Simulation summary

Co-Ni-Ir compound CoNi₂Ir₃ in C2/m, monoclinic
functional: DFT (r2SCAN)
magnetic moment per atom: 0.8 Bohr magnetons per atom

Fe6B2P in Immm
functional: DFT (r2SCAN)
magnetic moment per atom: 1.5 Bohr magnetons per atom

Y₂Mn₃Ge₄ (yttrium manganese germanide) in Cmce, orthorhombic
functional: DFT (r2SCAN)
magnetic moment per atom: 0.4 Bohr magnetons per atom

Sc₃B₄ (scandium boride) in Immm, orthorhombic
functional: DFT (r2SCAN)
magnetic moment per atom: 0.1 Bohr magnetons per atom